DFT results

- amorphous Sn0.77Zn0.23O1.77: r2SCAN+rVV10 (remark: a learned potential made the glass) density ρ 6.410 g/cm3, Young's modulus 121.304 GPa, average cation coordination 5.564, average distance between bonded atoms 2.058 Å, formation energy relative to the pure elements -1.708 eV atom⁻¹
- amorphous Hf51Al24Sr16Ti9 oxide: r2SCAN+rVV10 (remark: a learned potential made the glass) density ρ 6.853 g/cm3, Young's modulus 121.807 GPa, average cation coordination 5.955, average distance between bonded atoms 2.138 Å, formation energy relative to the pure elements -3.531 eV atom⁻¹